Calculated properties

Task: estimate the SevenNet-0 (machine-learned potential) result for a neutral calcium-site vacancy (V(Ca)) in CaFeB (P4/nmm, #129) (24-atom cell, from the pure elements).
Answer: E_form 1.83 eV

Task: estimate the r²SCAN+D3(BJ) result for a sheet of 16H polytype of CdI2 (P63mc) (2 layers).
Answer: cleavage energy 0.20 J m-2

Task: estimate the DFT (r2SCAN) result for Zr2Sn (P63/mmc, #194).
Answer: a-axis length 5.061 Å, cell length c 5.974 Å, crystallographic density Dx 7.548 g cm⁻³, mean nearest-neighbor separation 2.944 Å and shortest interatomic distance d_min 2.922 Å

Q: What does DFT-PBEsol give for TiNiGeSi(100) surface (Pmn21, #31) (5.8 Å film)?
A: The density of electronic states g(E) within roughly 0.2 eV on either side of the Fermi level is 0.775 states/eV per atom.

Task: estimate the hybrid DFT (HSE06) result for an indium dopant on a tungsten site (In(W)) in WV2O6 (P42/mnm, #136) (1 in 4) (remark: doubtful: it includes the strain energy of another functional's geometry).
Answer: substitutional energy 3.66 eV

Task: estimate the DFT (r2SCAN) result for a boron dopant on a carbon site (B(C)) (site 1 of 2) in Hf8C3N4 (C2/m, #12) (1 in 6).
Answer: density of electronic states g(E) within roughly 0.4 eV on either side of the Fermi level 0.216 states/eV per atom

Task: estimate the DFT (r2SCAN) result for a neutral La interstitial in La6SnO12 (R-3) (38-atom cell).
Answer: density of electronic states g(E) within roughly 0.4 eV on either side of the Fermi level 0.749 states/eV per atom

Task: estimate the DFT-PBEsol result for Cs3TcO4 (I-42m, #121).
Answer: CBM effective mass 1.05 m_e

Task: estimate the r²SCAN+rVV10 result for a neutral selenium antisite on the platinum site (Se(Pt)) (next to 6 S) in PtSSe (P3m1, #156) (36-atom cell).
Answer: density of electronic states g(E) within roughly 0.4 eV on either side of the Fermi level 0.109 states/eV per atom

Task: estimate the optB88-vdW result for a scandium dopant on a lanthanum site (Sc(La)) in LaSb5O12 (R-3m, #166) (1 in 4) (remark: doubtful: it includes the strain energy of another functional's geometry).
Answer: substitutional energy 2.41 eV

Task: estimate the rev-vdW-DF2 result for CaRuIrSi2(100) surface (I-4m2, #119) (4.1 Å film) (remark: doubtful: it includes the strain energy of another functional's geometry).
Answer: γ_surf 2.09 J m-2

Task: estimate the hybrid DFT (HSE06) result for TaRh2(001) surface (Pnma, #62) (16.5 Å film).
Answer: calculated band-gap energy 0.00 eV

Q: What does MACE-MPA-0 (machine-learned potential) give for BaSr2PbO5 (P-42m)?
A: The Voigt–Reuss–Hill shear modulus is 14.67 GPa, the polycrystalline Young's modulus (Hill) is 41.18 GPa, the maximum zone-centre phonon frequency ω_max of the modelled cell is 558.3 cm⁻¹, the ν_VRH is 0.403, the polycrystalline longitudinal sound velocity is 4.049 km s⁻¹ and the vt (polycrystal) is 1.630 km s⁻¹.

Q: What does DFT (r2SCAN) give for a neutral silver-site vacancy (V(Ag)) (site 2 of 3) in Mg4Ag3In (P4/mmm, #123) (64-atom cell)?
A: The density of electronic states g(E) within roughly 0.4 eV on either side of the Fermi level is 0.264 states/eV per atom.

Q: What does SevenNet-0 (machine-learned potential) give for a neutral scandium antisite on the yttrium site (Sc(Y)) in La3Y2ScTe6 (C2/m, #12) (36-atom cell, from the pure elements)?
A: The E_form is 0.15 eV.

Q: What does DFT (LDA) give for the (101) surface of Hf5MnRh4 (P4/mmm) (9.4 Å film) (remark: doubtful: it includes the strain energy of another functional's geometry)?
A: The γ_surf is 2.89 J m-2.